Computed values

Compound & Symmetry & Case & Method & Result \\
\hline
Sn2AuCu2 & P3m1, no. 156 & under 3 GPa pressure & HSE & average volume per atom 18.2 A^3/atom \\
CuAuAgIn & P42/mmc & on the lattice of PdAuAgIn & r²SCAN & mean nearest-neighbour (NN) spacing 2.892 Å; average nearest-neighbor distance at the 12-coordinate Cu site 2.909 Å \\
Sc4PAsBi2 & P2/m, no. 10 & [010]–[001] shear strain: +3.6% & SevenNet-0 (machine-learned potential) & energy relative to the unstrained structure 1.869 meV per atom; shear stress 0.683 GPa \\
Ni2Y2Te & P-6m2, no. 187 & - & DFT-LDA & average volume per atom 20.8 A^3/atom \\